Calculated properties

ScNbSe₄ (space group P2/m) was studied in LDA, where its density of states within about 0.2 eV of the Fermi level equals 0.226 states/eV per atom.

Within GGA-PBE, the (0 0 1) surface of CoWP (space group Pnma) (film thickness 6.7 Å) is found to have a density of states within about 0.2 eV of the Fermi level of 0.678 states/eV per atom.

Within rev-vdW-DF2, the (110) surface of TiTaRu2 (space group P4/mmm) (8.7 Å film) is found to have a density of states within about 0.2 eV of the Fermi level of 0.688 states/eV per atom.

The (100) surface of VTiGe2 (space group Immm) (3.6 Å film) was studied in GGA-PBE, where its density of states within about 0.2 eV of the Fermi level equals 1.363 states/eV per atom.

Within GGA-PBEsol, CaF2-type cobalt disilicide is found to have a density of states within about 0.2 eV of the Fermi level of 0.350 states/eV per atom and a mean Fermi velocity of 7.402 10⁵ m/s.

The (0 1 0) surface of ordered Ta₀.₂₅Nb₀.₇₅As₀.₂₅P₀.₇₅ (space group Cm) (film thickness 6.7 Å) was studied in optB88-vdW, where its density of states within about 0.2 eV of the Fermi level equals 0.612 states/eV per atom.

Within LDA, a sheet of niobium diselenide (space group P6₃/mmc) (1-layer) is found to have a density of states within about 0.2 eV of the Fermi level of 0.888 states/eV per atom.

Within GGA-PBE, FeMoSi₂ (space group P2₁) is found to have a density of states within about 0.2 eV of the Fermi level of 0.758 states/eV per atom, a spin polarisation near the Fermi level of 0.58 % and a largest spin moment on one atom of 0.657 μB.

The (111) surface of AuCu3-type ScIn3 (space group Pm-3m) (7.7 Å film) was studied in LDA (remark: doubtful), where its density of states within about 0.2 eV of the Fermi level equals 0.691 states/eV per atom.

The (0 0 1) surface of Ni₃Sn₂Sb₂ (space group C2/m) (film thickness 10.2 Å) was studied in GGA-PBEsol, where its density of states within about 0.2 eV of the Fermi level equals 0.479 states/eV per atom.

Within PBE+rVV10L+U, the (101̄0) surface of ε-titanium monoxide (film thickness 11.4 Å) is found to have a density of states within about 0.2 eV of the Fermi level of 0.357 states/eV per atom.

The (1 1 0) surface of B2 ruthenium monosilicide (film thickness 6.1 Å) was studied in r²SCAN, where its density of states within about 0.2 eV of the Fermi level equals 0.458 states/eV per atom.

Within GGA-PBE, the (1 1 0) surface of zinc-blende niobium mononitride (film thickness 6.7 Å) is found to have a density of states within about 0.2 eV of the Fermi level of 0.221 states/eV per atom.

Within GGA-PBE, the (1 0 0) surface of SrPdZnSi₂ (space group I4̄m2) (film thickness 4.3 Å) is found to have a density of states within about 0.2 eV of the Fermi level of 0.450 states/eV per atom.

The (0001) surface of hcp Ru (space group P63/mmc) (12.7 Å film) was studied in WC, where its density of states within about 0.2 eV of the Fermi level equals 0.962 states/eV per atom.

The (112̄0) surface of ordered FeSe₀.₅Te₀.₅ (space group P6̄m2) (film thickness 5.8 Å) was studied in GGA-PBEsol, where its density of states within about 0.2 eV of the Fermi level equals 0.970 states/eV per atom, its spin polarisation near the Fermi level equals -45.34 % and its largest spin moment on one atom equals 1.622 μB.